When tantalum trialuminide (space group I4/mmm) (D0₂₂, uniaxial deformation normal to (001) with the transverse lattice clamped) is calculated with r2SCAN (remark: past the first instability in r2SCAN), the interatomic distance of the most elongated Ta-Al neighbor pair at 18% strain in tension is 3.155 Å, the interatomic distance of the most elongated Ta-Al neighbor pair at 21% strain in tension is 3.206 Å, the interatomic distance of the most elongated Ta-Al neighbor pair at 24% strain in tension is 3.257 Å, the interatomic distance of the most elongated Ta-Al neighbor pair at 27% strain in tension is 3.309 Å and the interatomic distance of the most elongated Ta-Al neighbor pair at 30% strain in tension is 3.361 Å.